formula & symmetry & system & method & remark & result \\
\hline
CsRb$_{2}$AuO$_{2}$ & Pnnm & - & hybrid DFT (HSE06) & - & calculated minimum vertical gap between the valence and conduction bands 2.82 eV \\
InTiNbO$_{6}$ & P4$_{2}$ & - & DFT (r2SCAN) & - & mean atomic volume 12 Å³ per atom \\
Na2CdSnO4 & P2/m & - & hybrid DFT (HSE06) & - & calculated energy band gap 2.8 eV \\
Ag$_{2}$Mo$_{2}$O$_{7}$ & P2$_{1}$/c & - & r2SCAN+rVV10 & - & net spin moment 0.0 μB/atom \\
Sc$_{2}$OSe$_{2}$ & I4/mmm & - & DFT (r2SCAN) & - & mean atomic volume 23 Å³ per atom \\
Mg$_{3}$Ga & Pm-3m & - & DFT (PBE) & - & ΔE$_{f}$ -0.1 eV per atom \\
LiBePdBr$_{5}$ & Cm & - & hybrid DFT (HSE06) & - & calculated minimum vertical gap between the valence and conduction bands 2.13 eV \\
Li2CuTaO4 & C2/c & - & DFT (r2SCAN) & - & net spin moment 0.0 μB/atom \\
Ca$_{2}$SnSe$_{4}$ & Cmmm & - & hybrid DFT (HSE06) & - & calculated energy band gap 1.2 eV \\
AcScSe$_{2}$ & R3m & - & DFT (r2SCAN) & - & crystal density 6.87 g/cm3; cohesive energy (E$_{coh}$) 5.06 eV per atom; total DOS at the Fermi energy 0.409 per eV per atom \\
BaSi$_{8}$ & R-3m & - & DFT (r2SCAN) & - & mean atomic volume 22 Å³ per atom \\
HeHg$_{2}$SbF$_{6}$ & P-1 & - & r2SCAN+rVV10 & - & crystal density 6.50 g/cm3; cohesive energy (E$_{coh}$) 2.77 eV per atom; total DOS at the Fermi energy 0.039 per eV per atom \\
Ca$_{2}$PdH$_{4}$ & I4/mmm & - & DFT (r2SCAN) & - & crystal density 3.65 g/cm3; formation energy with respect to competing phases 4 meV atom⁻¹ \\
InAlS3 & Cc & - & DD-RSH-CAM with spin-orbit coupling & - & calculated E$_{g}$^dir − E$_{g}$ (DD-RSH-CAM) 0.00 eV \\
MgP$_{4}$ & P2$_{1}$/c & - & DFT (r2SCAN) & - & electron DOS mass 0.84 m0; smallest principal value of the conduction-band effective mass tensor 0.29 m0; m*$_{e}$ along the heaviest axis 0.92 m0; energy of the next band above the CBM at the same k-point, relative to the CBM 1.14 eV; hole DOS mass 0.54 m0; minimum eigenvalue of the hole effective-mass tensor 0.29 m0 \\
YCdGa & P-6m2 & - & DFT (r2SCAN) & the magnetic order is undecided & net spin moment 0.0 μB/atom \\
Pt2ZrSe6 & P-31m & - & hybrid DFT (HSE06) & - & calculated energy band gap 1.3 eV \\
Cs$_{2}$AgCl & P4/mmm & - & DFT (r2SCAN) & - & ε$_{inf}$ 4.77; min. optical phonon freq. 38 1/cm; frequency of the highest optical mode at the Γ point (LO–TO splitting included) 143 1/cm; in-phase vibration frequency of Ag and its periodic replicas 49 1/cm \\
ZnIn$_{2}$Br$_{4}$ & P2$_{1}$ & - & r2SCAN+rVV10 & - & ΔE$_{f}$ -0.8 eV per atom \\
NaBe$_{2}$As$_{2}$ & P-3m1 & - & PBEsol with the coupling to phonons & - & electronic heat capacity coefficient γ$_{el}$ 5.15 mJ/(mol K²) \\
KLiBeF$_{4}$ & C2/c & - & r2SCAN+rVV10 & - & crystal density 2.02 g/cm3; cohesive energy (E$_{coh}$) 4.68 eV per atom \\
MgHgP$_{2}$S$_{6}$ & R3 & - & r2SCAN+rVV10 & - & m$_{e}$* 0.39 m0 \\
Li$_{2}$MgPdO$_{3}$ & Pmmm & temperature: 300 & Boltzmann equation in PET-MAD, on a structure that the potential relaxed and DFT didn't & - & off-diagonal fraction κ$_{OD}$/κ$_{L}$ at 300 K (phonon Boltzmann transport, MLFF) 2 %; four-phonon scattering fraction for heat-carrying phonons at 300 K (BTE, MLIP) 9 %; phonon mean free path at 50% cumulative lattice thermal conductivity at 300 K (BTE, machine-learning potential) 27.5 nm \\
LaScBe$_{4}$C$_{4}$ & P4/mmm & - & DFT (r2SCAN) & - & ΔE$_{f}$ -0.3 eV per atom \\